compound, symmetry, system, theory, remark, valence band maximum below the vacuum level [eV]
CaTlI3, -, freestanding sheet, HSE12, -, 6.72
Pt3TeS2Se3, "Cm, no. 8", "freestanding sheet, 3-layer-thick film", r2SCAN, doubtful, 4.74
K3Cl2I(11-20) surface, "P-3m1, no. 164", 4.6 Å slab, N12-SX, -, 6.02
As2SSe2, "R-3m, no. 166", "freestanding sheet, 1 layer thick", HSE06+D3, -, 5.60
VNbO4(100) surface, "Cmm2, no. 35", 6.6 Å slab, HSE06, -, 5.31
Rb2AgTaS4, Fddd, "(010) surface, 6.8 Å film", HSE06, -, 5.38
LiAg3Cl4(100) surface, "I-42m, no. 121", 5.8 Å slab, r2SCAN, -, 7.23
Sr2CaIn2As4(110) surface, "C2/m, no. 12", 8.1 Å slab, PBEsol, -, 4.20
BaScAuSe3, P21/m, "(010) surface, 6.1 Å film", r2SCAN+SOC, -, 4.58
Zn5SSe2Te2(010) surface, "Cm, no. 8", 6.1 Å slab, r2SCAN, -, 5.75
BeCu2I4, I-42m, "(101) surface, 15.8 Å film", WC, -, 5.32
NaSnF2Cl(010) surface, "P21/m, no. 11", 9.9 Å slab, vdW-DF3-opt2, -, 5.96
In3AlN3P(010) surface, "Cm, no. 8", 7.1 Å slab, HSEsol, -, 4.57
Na3Ba3As2Bi, -, "(10-10) film, about 7 Å thick (on the ordered crystal's own axes)", LDA, -, 2.52
LiTlCl4, C2/m, "sheet, 3 layers", LDA, -, 7.99
Mg2PbS3(11-20) surface, "P-3m1, no. 164", 9.5 Å slab, WC, -, 4.59
AuGaSe2(101) surface, "I-42m, no. 121", 10.3 Å slab, WC, -, 5.82
RbAu2AsS4(100) surface, "I222, no. 23", 9.3 Å slab, vdW-DF-C09, -, 5.50
AgAlO2, -, "(100)-cut slab, ca. 11 Å thick, outermost silver exchanged for sodium", r2SCAN, -, 5.04
CdZn3Se2Te2(010) surface, "Cm, no. 8", 6.3 Å slab, r2SCAN+D3(BJ), -, 5.85
KBiS2(11-20) surface, "P-3m1, no. 164", 8.1 Å slab, HLE17, -, 5.72
CoPSe(001) surface, "P213, no. 198", 13.8 Å slab, PBEsol, -, 5.01
Sr3Cu2O5, Immm, "(010) surface, 3.9 Å film", GAM, -, 3.67
ErSeO3Cl(010) surface, "Pnma, no. 62", 3.5 Å slab, HSEsol, -, 8.05
ScO2, C2/m, "(010) surface, 8.4 Å film", HSE06, -, 5.47
Sc2Ga3AlN6, C2/m, "(100) surface, 4.5 Å film", mBEEF, -, 3.34
VN, I41md, "(110) surface, 7.5 Å film", r2SCAN, -, 3.16
AlSiP3(001) surface, "Pnma, no. 62", 12.1 Å slab, SOGGA, -, 5.02
CaSn2Te3(11-20) surface, "P-3m1, no. 164", 6.7 Å slab, PBEsol, -, 4.09
SrZrO3(001) surface, "C2/c, no. 15", 8.3 Å slab, HLE16, -, 7.12
Tl2HgBr4, C2/m, "(001) surface, 7.7 Å film", PBEsol, -, 5.66
SrZnAsF(100) surface, "P4/nmm, no. 129", 4.1 Å slab, HSE06, -, 4.55